Calculated properties

At the r²SCAN+rVV10 level, a shorted capacitor of wurtzite Al0.67Sc0.33N (0001) between Ru(0001) electrodes (8 cation planes thick, ordered alloy with zigzag chains of the rarer cation, hcp Ru strained to fit the film, abrupt single-domain model, polarized from bottom to top, with one N moved from the film's outermost layer into the electrode at the bottom interface, one per 83 Å², neutral cell) (remark: not checked against measurements) shows an energy to remove that N from the film and insert it into the electrode of 3.24 eV, a defect-induced Bader electron gain of the bottom electrode's own atoms of 0.60, an electrons transferred from defect to top-electrode atoms (Bader) of -0.01, a q_Bader of the moved N of -0.99 e and a d_pen of the moved N past the electrode's first metal plane of 0.74 Å.
According to PBEsol with a finer k-mesh on r²SCAN+rVV10 geometries, a shorted capacitor of wurtzite AlN (0001) between IrAl(110) electrodes (8 cation planes thick, CsCl-type IrAl strained to fit the film, abrupt single-domain model, polarized from bottom to top, with one N moved from the film's outermost layer into the electrode at the bottom interface, one per 83 Å², neutral cell) (remark: not checked against measurements; the electrode is strained by up to 5.8%; an electrode reconstructed; the defect may be spread over several sites) has an energy to remove that N from the film and insert it into the electrode of 2.83 eV.
According to LDA on r²SCAN+rVV10 geometries, a wurtzite-phase Al0.67Sc0.33N (0001) layer between two grounded Ti-terminated TiN (111) contacts (8 cation planes thick, ordered alloy with zigzag chains of the rarer cation, rock-salt TiN strained to fit the film, abrupt single-domain model, polarized from bottom to top, with one N moved from the film's outermost layer into the electrode at the top interface, one per 55 Å², neutral cell) (remark: not checked against measurements; the electrode is strained by up to 5.6%) has an energy to remove that N from the film and insert it into the electrode of 8.18 eV.
According to LDA on r²SCAN+rVV10 geometries, a shorted capacitor of wurtzite AlN (0001) between RuAl(110) electrodes (8 cation planes thick, CsCl-type RuAl strained to fit the film, abrupt single-domain model, polarized from bottom to top, with one N moved from the film's outermost layer into the electrode at the bottom interface, one per 83 Å², neutral cell) (remark: not checked against measurements; the electrode is strained by up to 6.2%) has an energy to remove that N from the film and insert it into the electrode of 1.90 eV.